Calculated properties

DFT-r2SCAN run on AlCo2Sn2 (space group P-3m1), biaxially strained by +1% in the (10-10) plane finished: lattice parameter c = 5.280 Å, ρ = 7.930 g cm⁻³, mean distance to the closest neighbouring atom = 2.532 Å, shortest center-to-vertex distance in the Sn coordination polyhedron = 2.557 Å, d_max from Sn to its first coordination shell = 3.010 Å, out-of-plane strain normal to (10-10) = -0.773 %
DFT-HSE06 run on CoO3Sn (space group R-3), under uniaxial strain of -2% in the [0001] direction finished: calculated bandgap = 2.7 eV